DFT results

[r²SCAN+rVV10] FeCoB2 (Amm2) (remark: doubtful): net moment = 0.12 μB/atom
[LAK] K3Ba6SbAs2O3 (C2/m, No. 12) (remark: doubtful: it includes the strain energy of another functional's geometry): energy of formation = -1.64 eV/atom
[r²SCAN+D3(BJ)] SiS2 (I4/mcm): lattice constant a = 7.476 Å, lattice constant c = 5.570 Å, density = 1.967 g/cm³, mean distance to the nearest neighbour = 2.129 Å, shortest distance from Si to another atom = 2.129 Å; vs experimental value: SiS2 (Ibam): density = 2020 kg/m³, or 2.02 g/cm³ (298 K)
[PET-OMAD-S (machine-learned potential)] Pt3Pd2In (Fddd) (remark: without LO-TO splitting): top optical phonon = 207 cm-1
[r2SCAN meta-GGA] BaSrNiSbO6 (F-43m, No. 216), +2% biaxial strain in the (001) plane, other dimensions held: mean distance to the nearest neighbour = 2.163 Å, shortest distance from Sr to its first shell of neighbours = 2.832 Å, longest distance from Sr to its first shell of neighbours = 2.860 Å
[rMS-RPBEl] InSn3 (I-42d, No. 122): density of states within about 0.2 eV of the Fermi level = 0.423 states/eV per atom
[r2SCAN meta-GGA] YGaSnSi (P4/mmm): energy of formation = -0.38 eV/atom
[DFT (PBEsol)] HfSi3C4 (P-43m, No. 215), Imm2 order with 50% unlike pairs: hole mass (harmonic mean over directions) = 0.766 m_e, shear modulus (Hill average) = 90.17 GPa, Young's modulus (Hill average) = 234.5 GPa, highest zone-centre vibration of the computed cell = 843.2 cm⁻¹, median energy of the optical transitions = 5.055 eV, energy relative to the Amm2 order = -0.203 meV/atom
[HSE06 hybrid DFT] N-Nb2O5 (C2/m), -2.4% biaxial strain in the (001) plane: longest distance from O to its first shell of neighbours = 1.975 Å, strain normal to the (001) plane = 1.035 %
[N12] WSn3S2Se6 (P3m1, No. 156): density of states within about 0.4 eV of the Fermi level = 0.244 states/eV per atom
[BEEF-vdW] Ag3Mn3VS8 (R-3m, No. 166), +0.75% biaxial strain in the (0001) plane: net moment = 0.85 μB/atom
[HSEsol] URuGa5 (P4/mmm, No. 123) (remark: not the ground state): net moment = 0.31 μB/atom
[DFT (PBEsol)] RhCo5Ni4 (P3m1), -0.75% biaxial strain in the (0001) plane: volume = 10.7 Å³/atom
[HSE06 hybrid DFT] RbKNaSb (P63mc, No. 186): theoretical band gap = 0.86 eV
[r²SCAN+rVV10+SOC] Ba2FeCu3Ga10 (Cm, No. 8), at 10 GPa: density of states within about 0.4 eV of the Fermi level = 0.331 states/eV per atom
[BEEF-vdW] Zr2PdCu (P4/mmm, No. 123), +1% uniaxial strain along [110]: density of states within about 0.2 eV of the Fermi level = 1.145 states/eV per atom, mean Fermi velocity = 3.215 10⁵ m/s, energy relative to the unstrained cell = 0.395 meV/atom, uniaxial stress, positive in tension = 0.842 GPa
[N12] Hg4SSe2Te (R3m), +1.5% biaxial strain in the (10-10) plane: volume = 30.4 Å³/atom
[SevenNet-l3i5 (machine-learned potential)] CaAgCl4 (I4/mcm): volume = 25.1 Å³/atom
[r2SCAN meta-GGA] Hf4N3 (R-3m, No. 166), -1.5% biaxial strain in the (0001) plane: strain normal to the (0001) plane = 0.944 %
[DFT (PBEsol)] Mg3MoO6 (R3, No. 146): volume = 10.5 Å³/atom
[DFT (PBEsol)] GaAl3P2As2 (Amm2, No. 38), -2.4% biaxial strain in the (010) plane: volume = 20.9 Å³/atom
[DFT-LDA] NbRu2Al3 (P4/mmm, No. 123), +2.25% shear strain between [001] and [100]: density of states within about 0.2 eV of the Fermi level = 0.717 states/eV per atom, energy relative to the unstrained cell = 2.800 meV/atom, shear stress = 2.850 GPa
[HSE06 hybrid DFT] BaCa3Au6Cu2 (R3m, No. 160): density of states within about 0.4 eV of the Fermi level = 0.426 states/eV per atom
[r2SCAN meta-GGA] Ti2V2CN3 (Cmmm, No. 65), +1.2% uniaxial strain along [001]: density of states within about 0.2 eV of the Fermi level = 0.491 states/eV per atom, energy relative to the unstrained cell = 1.781 meV/atom, uniaxial stress, positive in tension = 5.757 GPa